Simulation summary

* Al₂Ti₃Zn (Cmmm, orthorhombic): DFT-r2SCAN electrons per atom (filled shells, Ti 3d) 3.0, band centre from the Fermi level (filled shells, Ti 3d) -1.79 eV, electrons per atom (filled shells, Zn 3d) 9.9, band centre from the Fermi level (filled shells, Zn 3d) -7.42 eV, electrons per atom (filled shells, Al 3p) 2.7, band centre from the Fermi level (filled shells, Al 3p) -3.10 eV
* AgRbTe₃Th (Cmcm, orthorhombic): r²SCAN+rVV10 electrons per atom (filled shells, Rb 4p) 6.0, band centre from the valence band top (filled shells, Rb 4p) -11.03 eV, electrons per atom (filled shells, Ag 4d) 9.9, band centre from the valence band top (filled shells, Ag 4d) -3.96 eV, electrons per atom (filled shells, Th 6d) 2.5, electrons per atom (filled shells, Th 5f) 0.6
* Nb₄Ta₄Tc (I4/mmm, tetragonal): DFT-r2SCAN electrons per atom (filled shells, Ta 5d) 3.9, band centre from the Fermi level (filled shells, Ta 5d) -1.93 eV, electrons per atom (filled shells, Nb 4d) 4.3, band centre from the Fermi level (filled shells, Nb 4d) -1.70 eV, electrons per atom (filled shells, Tc 4d) 6.1, band centre from the Fermi level (filled shells, Tc 4d) -2.34 eV
* Ba₂Fe₃LaO₉ (P3̄m1, trigonal): r²SCAN+U electrons per atom (filled shells, Fe 3d) 5.7, band centre from the valence band top (filled shells, Fe 3d) -5.60 eV, electrons per atom (filled shells, O 2p) 5.1, band centre from the valence band top (filled shells, O 2p) -2.26 eV
* Au₃CaSn (P4/nmm, tetragonal): DFT-r2SCAN electrons per atom (filled shells, Au 5d) 9.7, band centre from the Fermi level (filled shells, Au 5d) -4.62 eV, electrons per atom (filled shells, Sn 5s) 1.6, band centre from the Fermi level (filled shells, Sn 5s) -8.08 eV, electrons per atom (filled shells, Sn 5p) 3.5, band centre from the Fermi level (filled shells, Sn 5p) -3.28 eV
* Cr₂NaO₈Rh (C2/m, monoclinic): DFT-r2SCAN electrons per atom (filled shells, Cr 3d) 3.9, band centre from the valence band top (filled shells, Cr 3d) -4.87 eV, electrons per atom (filled shells, Rh 4d) 7.0, band centre from the valence band top (filled shells, Rh 4d) -2.73 eV, electrons per atom (filled shells, O 2p) 4.7, band centre from the valence band top (filled shells, O 2p) -3.72 eV
* B₅O₁₀YZn (P2₁/c, monoclinic): DFT-r2SCAN electrons per atom (filled shells, Y 4d) 1.1, band centre from the valence band top (filled shells, Y 4d) -2.95 eV, electrons per atom (filled shells, Zn 3d) 10, band centre from the valence band top (filled shells, Zn 3d) -3.91 eV, electrons per atom (filled shells, B 2p) 1.1, band centre from the valence band top (filled shells, B 2p) -5.27 eV
* Ca₄GaPd₃ (Pmm2, orthorhombic): DFT-r2SCAN electrons per atom (filled shells, Pd 4d) 9.6, band centre from the Fermi level (filled shells, Pd 4d) -2.82 eV, electrons per atom (filled shells, Ga 4s) 1.6, band centre from the Fermi level (filled shells, Ga 4s) -6.16 eV, electrons per atom (filled shells, Ga 4p) 2.8, band centre from the Fermi level (filled shells, Ga 4p) -1.88 eV